{"compound": "Ta3Rh5", "space_group": "Amm2", "method": "DFT (PBEsol)", "bulk modulus [GPa]": 264}
{"compound": "In2Al3P5", "space_group": "I-4m2", "system": "at 2 GPa", "method": "DFT (PBEsol)", "lowest optical phonon at the zone centre (negative if imaginary) [cm⁻¹]": 54.78}
{"compound": "CsCdP", "space_group": "P63/mmc", "method": "r2SCAN meta-GGA", "hole mass (harmonic mean over directions) [m_e]": 0.136}
{"compound": "TiPtCu", "space_group": "P4/nmm", "system": "on the lattice of TiPtAu", "method": "HISS", "density of states within about 0.2 eV of the Fermi level [states/eV per atom]": 0.267}
{"compound": "Ti2CuAg3", "space_group": "P-6m2", "system": "+1.5% biaxial strain in the (11-20) plane", "method": "SevenNet-l3i5 (machine-learned potential)", "remark": "without LO-TO splitting", "highest zone-center phonon frequency [cm-1]": 204}
{"compound": "Li2ZnGeTe4", "space_group": "I-42m", "method": "r2SCAN meta-GGA", "density [g/cm³]": 4.657, "mean distance to the nearest neighbour [Å]": 2.645, "lattice constant a [Å]": 6.052, "lattice constant c [Å]": 12.89, "mean distance from the Li site to its 4 nearest neighbours [Å]": 2.714}
{"compound": "In2Al2SeTe3", "space_group": "P3m1", "method": "r2SCAN+rVV10", "formation energy [eV/atom]": -0.48}
{"compound": "BeCd3Se4", "space_group": "I-42m", "method": "HISS+SOC", "calculated smallest direct gap [eV]": 2.270}
{"compound": "SrAgI2Br", "space_group": "C2", "system": "on the lattice of BaAgI2Br", "method": "DFT (PBEsol)", "lowest optical phonon at the zone centre (negative if imaginary) [cm⁻¹]": 23.67, "mean electronic relative permittivity": 4.332, "long-wavelength refractive index (mean over directions)": 2.081}
{"compound": "HfW2N3", "space_group": "R32", "method": "PET-MAD-S 1.6 (machine-learned potential)", "shear modulus (Hill average) [GPa]": 189.4, "Young's modulus (Hill average) [GPa]": 470.5, "elastic constant C11 [GPa]": 557.5, "elastic constant C12 [GPa]": 179.4, "elastic constant C13 [GPa]": 158.6, "elastic constant C33 [GPa]": 634.0}
{"compound": "BiAlO3", "space_group": "P4mm", "system": "at 20 GPa", "method": "DFT (PBEsol)", "volume [Å³/atom]": 9.9}
{"compound": "Mg6Ga2N", "space_group": "Fm-3m", "method": "HSEsol+SOC", "volume [Å³/atom]": 17.4}
{"compound": "TiIrAl5", "space_group": "P4/mmm", "method": "PBEsol+DMFT", "largest lasting moment of a d shell in the paramagnet [μB]": 0.165, "largest instantaneous moment of a d shell [μB]": 1.661, "mass enhancement of the quasiparticles": 1.118}
{"compound": "ordered Cs1.5Li1.5P", "space_group": "R-3m", "system": "on the lattice of Cs3Li3As2", "method": "DFT-LDA", "lowest optical phonon at the zone centre (negative if imaginary) [cm⁻¹]": 33.32}
{"compound": "MgCd3SeTe3", "space_group": "Pmm2", "method": "vdW-DF-cx", "hole mass (harmonic mean over directions) [m_e]": 0.209}
{"compound": "Cu2VTe4", "space_group": "P-42m", "method": "r2SCAN meta-GGA", "density of states within about 0.4 eV of the Fermi level [states/eV per atom]": 0.644}